Simulation summary

## Ge3C in R-3m, +0.8% biaxial strain in the (0001) plane
r²SCAN results
atomic volume: 17.5 Å³ per atom

## LaCuAgGe$_{2}$ in I$\bar{4}$m2, #119
PET-OMat-S (machine-learned potential) results
lowest zone-center optical phonon frequency (negative if imaginary): 52.47 cm⁻¹

## ordered Mo$_{0.25}$W$_{0.75}$O$_{2}$ in Pm$\bar{3}$m, #221
PBEsol results
speed of sound (shear waves, polycrystal): 3.973 km s⁻¹
Debye temperature from elastic constants: 613.1 K

## Ta3V in Cmcm
HSE06 results
computed bandgap: 0.00 eV

## Na$_{2}$Cu$_{2}$ZrS$_{4}$ in C2/m, #12
r²SCAN results
lowest zone-center optical phonon frequency (negative if imaginary): 66.46 cm⁻¹

## Zr$_{2}$CoSi$_{2}$ in Immm, #71
r²SCAN results
D$_{calc}$: 6.253 g/cm³
⟨d$_{NN}$⟩: 2.479 Å
lattice constant a: 3.672 Å
lattice parameter b: 5.187 Å
unit cell dimension c: 8.297 Å
average nearest-neighbor distance at the 4-coordinate Co site: 2.275 Å

## ordered BaSn$_{0.75}$Ge$_{0.25}$O$_{3}$ in P1, #1
r²SCAN+D3(BJ)-ATM results
computed bandgap: 2.93 eV

## CaCdH$_{2}$O$_{2}$F$_{2}$ in Pm, #6
r²SCAN results
E$_{form}$: -2.26 eV per atom